Simulation summary

monoclinic IrRu₂ (C2/c)
functional: LDA
⟨dNN⟩ (Ir site, 12-fold coordination): 2.662 Å